Computed values

Compound  Symmetry  System  experimental value  Method  Result
monoclinic ordered Zr0.5Hf0.5O2  P2_1/c  -  -  DFT-r2SCAN  hole mass (harmonic mean over directions) 2.006 m_e
MgZnF4  Cmmm  -  -  HSE06@PBE  calculated smallest direct gap 7.380 eV
EuSnN2  P3m1  -0.8% biaxial strain in the (0001) plane  -  DFT-PBE  net magnetic moment 1.66 μB per atom
fcc Pd  -  -  shear modulus = 43 GPa (polycrystal), Young's modulus = 117 GPa (cold worked), C11 = 224 GPa (fcc), C12 = 176 GPa (fcc, 298 K)  WC  density of states within about 0.2 eV of the Fermi level 2.160 states/eV per atom; mean Fermi velocity 2.917 10⁵ m/s; shear modulus (Hill average) 55.10 GPa; Young's modulus (Hill average) 151.6 GPa; elastic constant C11 243.6 GPa; elastic constant C12 183.8 GPa